Computed values

| compound | symmetry | system | functional | remark | result |
|---|---|---|---|---|---|
| rhombohedral Li₆MoO₆ | R3̄ | - | HSE | - | lowest optical phonon at the zone centre (negative if imaginary) 164.0 cm⁻¹ |
| rhombohedral FrNa₂Ag₃Sb₂ | R3̄m | - | GGA-PBEsol | - | lowest optical phonon at the zone centre (negative if imaginary) 46.29 cm⁻¹ |
| Ni2CuIn2 | P-3m1 | - | MACE-MPA-0 (machine-learned potential) | - | lowest optical phonon at the zone centre (negative if imaginary) 89.03 cm⁻¹ |
| triclinic C₁₀H₂₀MgO₁₂ | P1̄ | at 1.5 gigapascals | PET-OMat-S+D3(BJ) (machine-learned potential) | - | lowest optical phonon at the zone centre (negative if imaginary) 59.79 cm⁻¹ |
| orthorhombic Y₂Co₂In | Immm | - | PET-OMat-S (machine-learned potential) | - | lowest optical phonon at the zone centre (negative if imaginary) 110.1 cm⁻¹ |
| trigonal In₂Al₄As₅P | P3m1 | - | SevenNet-l3i5 (machine-learned potential) | - | lowest optical phonon at the zone centre (negative if imaginary) 34.04 cm⁻¹ |
| hexagonal NaBeAs | P6₃/mmc | -1% (101̄0) biaxial strain | GGA-PBEsol | - | lowest optical phonon at the zone centre (negative if imaginary) 68.89 cm⁻¹; mean electronic relative permittivity 8.405; long-wavelength refractive index (mean over directions) 2.899 |
| tetragonal Ba₂Y₂O₅ | P4/mmm | - | SevenNet-0 (machine-learned potential) | - | lowest optical phonon at the zone centre (negative if imaginary) -54.98 cm⁻¹ |
| CuGa2AsS2 | I-4m2 | - | PET-MAD-S 1.6 (machine-learned potential) | - | lowest optical phonon at the zone centre (negative if imaginary) 72.61 cm⁻¹ |
| monoclinic BaAgN | C2/c | - | PET-OMat-S (machine-learned potential) | - | lowest optical phonon at the zone centre (negative if imaginary) -53.02 cm⁻¹ |
| hexagonal PrNiGe | P6₃/mmc | - | PET-OMat-S (machine-learned potential) | doubtful: it relaxed to a cell whose proportions differ from the given one's by over 8% | lowest optical phonon at the zone centre (negative if imaginary) 75.85 cm⁻¹ |
| tetragonal Pt₄Cu₃ | I4/mmm | - | PET-MAD-S 1.6 (machine-learned potential) | - | lowest optical phonon at the zone centre (negative if imaginary) 54.96 cm⁻¹ |